Within r2SCAN, Hg12Cd11VO24 (space group C2/m) is found to have a K_0 of 76 GPa. Within r2SCAN+rVV10, monoclinic Y3SbTe2 (space group C2/m) is found to have an elongation of the crystal's equilibrium form of 1, an ECS flatness of 1.001, an area fraction of the dominant facet family in the Wulff shape of 67 %, an area-weighted mean surface energy from the Wulff construction of 0.62 J/m^2, a 5 nm particle formation energy of -1.371 eV/atom and a sphericity of the Wulff shape of 0.81. trigonal Li3LaAs2 (space group P-3m1) was studied in r2SCAN, where its shear elastic modulus equals 42 GPa and its modulus of elasticity equals 100 GPa. Within vdW-DF3-opt2, LaTe2 (space group P-3m1) is found to have a net magnetic moment μ of 0.00 μ_B/atom.